crystal & space group & method & result \\
\hline
ZrPd5As & P4/mmm & r2SCAN & ε″ (interband, 0.5 eV) 26; ε″ (interband, 0.75 eV) 29; ε″ (interband, 1 eV) 22; ε″ (interband, 1.25 eV) 25; ε″ (interband, 1.5 eV) 39; ε″ (interband, 2 eV) 28 \\
Mn1 Pd1 Pt2 & P4/mmm & r2SCAN & ε″ (interband, 0.5 eV) 40; ε″ (interband, 0.75 eV) 33; ε″ (interband, 1 eV) 33; ε″ (interband, 1.25 eV) 32; ε″ (interband, 1.5 eV) 30; ε″ (interband, 2 eV) 22 \\
Mo8 W1 & I4/mmm & r2SCAN & ε″ (interband, 3 eV) 25; ε″ (interband, 5 eV) 23 \\
Ga1 Rh2 Ta1 & I4/mmm & r2SCAN & ε″ (interband, 0.5 eV) 42; ε″ (interband, 0.75 eV) 33; ε″ (interband, 1 eV) 26; ε″ (interband, 1.25 eV) 20; ε″ (interband, 1.5 eV) 20; ε″ (interband, 2 eV) 22 \\
Y2ScIn2 & P4/mbm & r2SCAN & ε″ (interband, 0.5 eV) 62; ε″ (interband, 0.75 eV) 47; ε″ (interband, 1 eV) 46; ε″ (interband, 1.25 eV) 33; ε″ (interband, 1.5 eV) 18; ε″ (interband, 2 eV) 8.6 \\
α-Ti₃AlC₂ & - & r2SCAN & ε″ (interband, 0.5 eV) 46; ε″ (interband, 0.75 eV) 30; ε″ (interband, 1 eV) 19; ε″ (interband, 1.25 eV) 21; ε″ (interband, 1.5 eV) 19; ε″ (interband, 2 eV) 17 \\
Ba1 Cu1 Ni1 Sb2 & I4̄m2 & r2SCAN & ε″ (interband, 3 eV) 9.6; ε″ (interband, 5 eV) 8.2 \\
Co1 Cu1 Ir1 Si1 & F4̄3m & r2SCAN & ε″ (interband, 3 eV) 10; ε″ (interband, 5 eV) 8.2 \\
Ge1 Hf1 Rh2 & I4/mmm & r2SCAN & ε″ (interband, 0.5 eV) 41; ε″ (interband, 0.75 eV) 26; ε″ (interband, 1 eV) 17; ε″ (interband, 1.25 eV) 18; ε″ (interband, 1.5 eV) 20; ε″ (interband, 2 eV) 25 \\
Au2 Hf3 In3 & P6̄2m & r2SCAN & ε″ (interband, 0.5 eV) 48; ε″ (interband, 0.75 eV) 44; ε″ (interband, 1 eV) 44; ε″ (interband, 1.25 eV) 40; ε″ (interband, 1.5 eV) 37; ε″ (interband, 2 eV) 19 \\
Ni1 Pd1 Te3 & Pm & r2SCAN & ε″ (interband, 0.5 eV) 71; ε″ (interband, 0.75 eV) 71; ε″ (interband, 1 eV) 43; ε″ (interband, 1.25 eV) 40; ε″ (interband, 1.5 eV) 34; ε″ (interband, 2 eV) 19 \\
Ag2 Ba1 & I4₁/amd & r2SCAN & ε″ (interband, 0.5 eV) 38; ε″ (interband, 0.75 eV) 32; ε″ (interband, 1 eV) 21; ε″ (interband, 1.25 eV) 20; ε″ (interband, 1.5 eV) 22; ε″ (interband, 2 eV) 13 \\
ordered Ta₀.₅Nb₀.₅Mo & F4̄3m & r2SCAN & ε″ (interband, 3 eV) 22; ε″ (interband, 5 eV) 21 \\
Al2 Fe1 Y6 & P6̄2m & r2SCAN & ε″ (interband, 3 eV) 9.7; ε″ (interband, 5 eV) 5.9 \\
Ba2 Ga4 Pd3 Sn1 & P4̄m2 & r2SCAN & ε″ (interband, 0.5 eV) 64; ε″ (interband, 0.75 eV) 59; ε″ (interband, 1 eV) 33; ε″ (interband, 1.25 eV) 26; ε″ (interband, 1.5 eV) 24; ε″ (interband, 2 eV) 17 \\
Au6 Ba1 Ge3 & R3 & r2SCAN & ε″ (interband, 3 eV) 11; ε″ (interband, 5 eV) 5.8 \\